Within r²SCAN, a Zn atom (bonded to 4 O; 2.91 Å from the defect) at interstitial H (charge +1; as a hydroxyl; nearest metals Zn at 2.3 Å, Zn at 2.5 Å, In at 2.6 Å, In at 2.9 Å and Zn at 2.9 Å) in amorphous In-Zn oxide (In:Zn = 1:3) (remark: not checked against measurements; a learned potential made the glass; includes a lasting rearrangement of the glass; without the cell's charged background, about 0.2 eV higher per unit of positive charge; with the core hole its sign may differ) is found to have an initial-state contribution to the Zn 1s binding energy shift from the average over Zn atoms in the defect-free film of 0.17 eV and a defect-induced initial-state shift in the Zn 1s binding energy of the same atom of 0.25 eV.
the reaction MoBr4* + Si* → MoBr3* + SiBr* on Si-terminated tetragonal MoSi2(112) precovered with 16.9 Si per nm² (1.24 nm² cell) was studied in harmonic transition-state theory on optB88-vdW//rev-vdW-DF2 (remark: the same calculation in rev-vdW-DF2 missed its lab check on clean surfaces' barriers; the surface itself rearranges; the layer rearranges into a lower form than its reference; an adsorbed state may be short-lived; the layer has a lower arrangement that the search missed; may be too fast, as any rise to the separated fragments isn't counted), where its log10 of the site-normalized forward rate constant in s⁻¹ at unit coverages, 200 °C equals 8.8, its log10 of the site-normalized forward rate constant in s⁻¹ at unit coverages, 300 °C equals 9.5 and its log10 of the site-normalized forward rate constant in s⁻¹ at unit coverages, 400 °C equals 9.9.
Within r²SCAN, Si diffusing by the vacancy mechanism in V2N [No. 162] (on the V sublattice, in a pair with one V vacancy) is found to have a net Bader charge of the Si atom in the transition state of 0.36 e, a Si magnetic moment at the saddle point of 0 Bohr magnetons, a relaxation volume at the saddle point of -2.6 Å³, a nearest silicon-nitrogen distance at the transition state of 1.92 Å and a nearest silicon-vanadium distance at the transition state of 2.36 Å.
a Ga vacancy near the interface of pseudomorphic Al0.25Ga0.75N on GaN(0001) (1.0 Å into the Al0.25Ga0.75N from interface 2, the N face, (000-1), of GaN against Al0.25Ga0.75N, at a site bonded to 4 N) was studied in HISS (remark: one site in one model; the defect moves or rebonds away from this site; not converged with the cell's size; a broken-symmetry spin state; the same calculation in HSE06 missed its lab check), where its effective Hubbard correlation energy U of the defect at charge +2 equals -1.03 eV.
Within optB88-vdW//rev-vdW-DF2, CH3OH(a) → CH3O(a) + H(a) on Ru(10-15) precovered with 1.2 2,3-dimethylbutadiene/nm² (1.69 nm² cell, dmbd: 2,3-dimethylbutadiene) (remark: the same calculation in rev-vdW-DF2 missed its lab check on clean surfaces' barriers) is found to have an ETS − EIS, with the adsorbed reactant as initial state of 0.47 eV and a transition-state energy relative to the separately adsorbed products of 1.44 eV.
MgZnO2, Pmc2₁ phase, with 12.5% of Mg replaced by Ga (2.6 × 10^21 cm^-3) (non-SOC calculation, ordered alloy host at its undoped r2SCAN lattice constants, periodic neutral impurity array) was studied in HSE06 on r²SCAN geometries (remark: not checked against measurements), where its Fermi energy measured from the bottom of the conduction band equals 1.674 eV.
InGaZnO4 (R3m) with Nb on 4% of the Ga sites (4.9×10²⁰ cm⁻³) (crystal with Ga and Zn in separate layers, periodic array of neutral dopants, at the undoped r2SCAN lattice, site symmetry m, no spin-orbit coupling) was studied in TASK on r²SCAN geometries (remark: not checked against measurements), where its rigid-band Fermi level above the CBM of the pristine host at the same electron density equals 1.051 eV and its Fermi-level density of states N(EF) for the same number of electrons in rigid host bands equals 1.7e+21 per eV per cm³.
Within HSE06 ΔSCF, a Si atom (bonded to 4 N at 1.77 to 1.91 Å; 3.5 Å from the defect's centre; 1.4 Å into the amorphous Si3N4 from the interface at the N face (000-1) of GaN) at interstitial H (charge +1; 0.2 Å into the amorphous Si3N4 from the interface at the N face (000-1) of GaN) in a stack of Si3N4 on the polar faces of GaN (remark: atoms' shifts narrowly missed their lab check; one small model of the interface; the frozen core made Si's shifts 12% too large in test molecules) is found to have a ΔEB(Si 2p) referenced to the average line position inside the a-Si3N4 layer without the defect of 1.19 eV.
Within DLPNO-CCSD(T)/CBS//B3LYP-D4 plus ωB97M-V/SMD solvation, HCl + Ge(OH)(GeH3)2(OGeH3) → GeH3(OH) + GeCl(OH)(GeH3)2 (in water) (pure water as a continuum only, non-dissociated solutes at 1 mol/L) (remark: checked against only a few measurements) is found to have a Gibbs free energy change for the reaction at 25 °C of -51.7 kJ mol⁻¹.
a polar Pca2_1 Hf0.5Zr0.5O2(001) slab between the (110) faces of two molybdenum electrodes shorted together (8 cation planes thick, ordered alloy, bcc Mo strained to fit the film, abrupt single-domain model, polarization counted from cubic fluorite, with Ta in place of the metal of the electrode's first plane at its top interface, polarized away from the top interface, at the interface that the polarization points toward) was studied in r²SCAN+rVV10 (remark: not checked against measurements; the film reconstructed here), where its interlayer spacing between the last cation layer of the film and the first electrode layer equals 2.56 Å, its corrugation of the electrode plane nearest the film equals 0.31 Å, its Bader charge summed over the near half of the electrode, per interface area equals 0.26 e/nm², its average net charge on the film's outermost oxygen atoms from Bader analysis equals -1.26 e and its signed distance from the film's outermost cation plane to its outermost oxygen atom (outward positive) equals 1.08 Å.
The N_O-F_O complex in hafnon (HfSiO4) (in the q = 0 charge state) was studied in r²SCAN, where its q_Bader(Si) for one atom 1.1 Å from the defect center equals 3.13 e, its q_Bader(Hf) for one atom 2.0 Å from the defect center equals 2.69 e, its 2-atom average of the O net atomic charge (Bader) at 2.5 Å from the defect center equals -1.48 e, its 2-atom average of the O net atomic charge (Bader) at 2.6 Å from the defect center equals -1.48 e, its q_Bader(O) for one atom 3.0 Å from the defect center equals -1.49 e and its q_Bader(O) for one atom 3.3 Å from the defect center equals -1.47 e.
Within rev-vdW-DF2//r²SCAN+rVV10, the reaction O-H* + GeCl4 → O-GeCl3* + HCl (first ligand exchange) on hydroxylated monoclinic HfO2 (-111) with terminal and bridging OH densities of 2.3 and 2.3 nm⁻² respectively (slab area 1.31 nm² per cell) (remark: r2SCAN+rVV10 missed its lab check on barriers; other bonds change too; the saddle may be that of another motion) is found to have an activation energy (from an intermediate) of 0.99 eV, a transition-state energy relative to the separated reactants of -0.73 eV and a reverse activation barrier from an intermediate of 0.66 eV.
Within HISS, a F_O center in alpha-quartz GeO2 [No. 152] (μ_tot(q = +1) = 0 μB, μ_tot(q = 0) = 1 μB) (remark: one charge is never the lowest (negative U); one vibration describes it poorly; such values missed their lab check) is found to have a Huang–Rhys factor in charge state +1, starting from the geometry of charge state 0 of 92, an effective mode energy in charge state +1, one-dimensional +1/0 configuration coordinate of 27 meV, an effective mode energy in charge state 0, one-dimensional +1/0 configuration coordinate of 22 meV and an emission FWHM at 0 K for hole capture in charge state 0 of 0.57 eV.
Within r²SCAN, an O atom (bonded to 1 In and 3 Zn; 2.55 Å from the defect) at an O vacancy with one H 2.3 Å away (charge -1; as H on metal; the missing O was bonded to 1 In and 3 Zn; the metals nearest to the vacant site are In at 1.9 Å, Zn at 2.0 Å, Zn at 2.2 Å, Zn at 2.2 Å and In at 3.0 Å) in amorphous indium zinc oxide with an atomic In:Zn ratio of 1:1 (remark: not checked against measurements; a learned potential made the glass; it may ionize in a larger cell; metals trap two of the electrons, and in HSE06 such forms are almost never as stable as charge +1; without the cell's charged background, about 0.2 eV higher per unit of positive charge; with the core hole its sign may differ) is found to have an initial-state contribution to the O 1s binding energy shift from the average over O atoms in the defect-free film of -0.04 eV and a defect-induced initial-state shift in the O 1s binding energy of the same atom of 0.30 eV.
gaseous Zn(SMe) (name: (methanethiolato)zinc) was studied in binary-encounter-Bethe (BEB) theory on G0W0 levels//ωB97X-D3(BJ) (remark: not checked against measurements), where its total ionisation cross section σ_ion for 50 eV electrons equals 10.8 Å², its total ionisation cross section σ_ion for 70 eV electrons equals 11.0 Å², its total ionisation cross section σ_ion for 100 eV electrons equals 10.5 Å², its total ionisation cross section σ_ion for 200 eV electrons equals 8.35 Å², its total ionisation cross section σ_ion for 500 eV electrons equals 5.11 Å² and its total ionisation cross section σ_ion for 1000 eV electrons equals 3.21 Å².
Within harmonic transition-state theory on rev-vdW-DF2, CH3C(CH2)NCCHN(ads) → CH3C(CH)NCCHN(ads) + H(ads) on CoSi2(110) with mixed Co/Si termination (remark: this method missed its lab check on barriers) is found to have a log₁₀ of the forward rate constant kf (s⁻¹) at 200 °C of 10.7, a log₁₀ of the forward rate constant kf (s⁻¹) at 300 °C of 11.2, a log₁₀ of the forward rate constant kf (s⁻¹) at 400 °C of 11.5 and a log10 of the reverse rate coefficient in s⁻¹ per surface site at 300 °C, for unit coverages of the reacting species of 9.8.
an extra W atom in organosilicate glass (SiCOH) with CH2 as a quarter of its bridges (mean over cells' lowest sites) was studied in HSE06 on r²SCAN geometries (remark: not checked against measurements; the glass is a bond-switching model), where its (2+/3+) CTL above the VBM equals 0.06 eV, its (+/2+) CTL above the VBM equals 1.49 eV and its (0/+) CTL above the VBM equals 2.58 eV.
Within LAK on r²SCAN geometries, a Zn atom (bonded to 4 O; 3.99 Å from the defect) at an O vacancy with one H 2.2 Å away (charge -1; as H on metal; the missing O was bonded to 2 In and 2 Ga; the metals nearest to the vacant site are In at 1.5 Å, Zn at 1.7 Å, In at 2.3 Å, Ga at 2.8 Å and Ga at 3.7 Å) in amorphous InGaZnO_x (In/Ga/Zn molar ratio 4/2/3) (remark: such values missed their lab check; a learned potential made the glass; metals trap two of the electrons, and in HSE06 such forms are almost never as stable as charge +1) is found to have a nuclear quadrupole coupling constant C_Q of ⁶⁷Zn of 24.9 MHz.
Within r²SCAN, Co migration by the interstitial mechanism in HfB2 [P6/mmm] is found to have a net Bader charge of the Co atom in the transition state of -0.48 e, a Co magnetic moment at the saddle point of 0 Bohr magnetons, a relaxation volume at the saddle point of 17.2 Å³, a nearest cobalt-boron distance at the transition state of 1.94 Å and a nearest cobalt-hafnium distance at the transition state of 2.01 Å.
The reaction Ge-Se + H2 → Ge-H + H-Se of one molecule with one Ge-Se bond in amorphous-phase GeSe2 (reactant geometry with the molecule by one typical bond, r(Ge–Se) = 2.37 Å, θ(Ge–Se–Ge) = 98°, CN(attacked Ge) = 4 Se, CN(leaving Se) = 2 Ge) was studied in r²SCAN+rVV10 (remark: a learned potential made the glass), where its distance between the attacked Ge and the leaving Se equals 2.38 Å, its separation between the Ge under attack and the incoming molecule's attacking H equals 3.62 Å, its distance between the molecule's attacking and transferred hydrogen atoms equals 0.75 Å and its Se···H distance (leaving atom to transferred atom) equals 3.43 Å.
a shorted capacitor of wurtzite Al0.67Sc0.33N (0001) between Mo(110) electrodes (8 cation planes thick, ordered alloy with zigzag chains of the rarer cation, bcc Mo strained to fit the film, abrupt single-domain model, with Hf in place of all the outermost cations at its top interface, polarized away from the top interface) was studied in LDA on r²SCAN+rVV10 geometries (remark: not checked against measurements), where its Δ(E_CBM − EF) at the top interface relative to the stoichiometric termination equals -0.08 eV.
The Si_La-Al_La complex in A-type La2O3 (minimum-energy configuration at every charge state) was studied in HSE06 (remark: depends on the cell's size; not checked against measurements), where its defect relaxation volume in charge state -1 at EF = E_VBM equals 5.6 Å³, its relaxation volume of the defect with charge -1, electron chemical potential at the CBM equals 4.7 Å³, its strain derivative of the defect formation energy, dE_f/dε, for biaxial tension in the (001) plane, q = -1, EF at the VBM equals 116 meV/%, its minimum ∂E_form/∂ε over orientations, uniaxial tension along [100] with lateral relaxation, charge state -1, Fermi level at Ev equals 2 meV/% and its max. dE_f/dε over orientations (uniaxial stress ∥ [100], tensile ε > 0, q = -1, EF = E_VBM) equals 54 meV/%.
A Fe_Hf center in HfN [No. 225] was studied in PBEsol on r²SCAN geometries (remark: not checked against measurements), where its dissolution energy of Fe with elemental bulk Fe and Hf as reference states equals 3.49 eV.
the ML PtS2/ML Al2Te3 vdW heterostructure (Al2Te3 in the polar α-In2Se3 phase) (2×2/√3×√3 supercell rotated by 30°, polar layer strained to match, change as the dipole flips from pointing away from PtS2 to pointing toward it) was studied in HSE06-D3(BJ) on r²SCAN+rVV10 geometries (remark: not checked against measurements), where its energy change per unit area equals 1.01 meV/Å² and its change in the electric potential rise from the lower to the upper vacuum region equals 2.854 V.